First-principles data

Formula & Space group & Theory & Result \\
\hline
Ti$_{2}$PbBaO$_{6}$ & #160 & r²SCAN & volume 12.8 Å³/atom \\
red lead (Pb$_{3}$O$_{4}$) & #135 & Boltzmann equation in r2SCAN & share of the lattice thermal conductivity that is tunnelling between modes at 300 K by the Boltzmann equation in r2SCAN 15.00 %; ratio of the best direction's lattice thermal conductivity to the worst's at 300 K by the Boltzmann equation in r2SCAN 1.57; lattice thermal conductivity in its worst direction at 300 K by the Boltzmann equation in r2SCAN 1.39 W/(m K); mean width of the phonons, as a share of their frequency, at 300 K by the Boltzmann equation in r2SCAN 4.30 %; mean lattice thermal conductivity at 300 K by the Boltzmann equation in r2SCAN 1.65 W/(m K) \\